Computed values

amorphous HfO2 with 6.7 OH per nm², surface Hf atom (bonded to 6 O, and to F of the adsorbate; 3.3 Å below the adsorbate-free surface's top heavy atom) beside intact adsorbed CH3F, coverage 0.84 per nm²; r2SCAN ΔSCF on r2SCAN+rVV10 geometries (remark: its lab check passed, but had no case like this; one small patch, and a learned potential made the glass; less sure for a transition metal in a compound); core-level Hf 4f7/2 binding-energy shift (relative to the substrate's own line): 0.32 eV; initial-state part of the Hf 4f7/2 shift (relative to the substrate's own line): 0.21 eV; final-state (screening) part of the Hf 4f7/2 shift (relative to the substrate's own line): 0.11 eV